{"compound": "tetragonal potassium copper selenide KCu4Se3", "space_group": "P4/mmm", "system": "r²SCAN geometry", "method": "r2SCAN + Boltzmann transport with a constant mean free path", "remark": "this method missed its lab check; so anisotropic that a polycrystal's value can lie far from the mean", "ordinary weak-field Hall coefficient at 295 K (negative if electron-like) (field along a) [×10⁻¹⁰ m³/C]": 12.1, "ordinary weak-field Hall coefficient at 295 K (negative if electron-like) (field along c) [×10⁻¹⁰ m³/C]": 5.91, "ordinary weak-field Hall coefficient at 295 K (negative if electron-like) (averaged over directions) [×10⁻¹⁰ m³/C]": 10.0}
{"compound": "non-crystalline Ga2O3", "system": "O atom (neighbours Ga at 1.80 Å (which has 4 O), Ga at 1.85 Å (4 O); 2.67 Å from the defect) at an O vacancy (charge +1; the missing O was bonded to 3 Ga; nearest metals Ga at 1.5 Å, Ga at 1.8 Å, Ga at 2.3 Å, Ga at 3.2 Å and Ga at 3.3 Å)", "method": "HSE06 on r2SCAN geometries", "remark": "not checked against measurements; a learned potential made the glass; this form is never the stable one in HSE06", "isotropic ¹⁷O hyperfine coupling [MHz]": -33.9, "principal ¹⁷O hyperfine value (smallest in size) [MHz]": -12.2, "principal ¹⁷O hyperfine value (middle in size) [MHz]": -12.9, "principal ¹⁷O hyperfine value (largest in size) [MHz]": -76.7}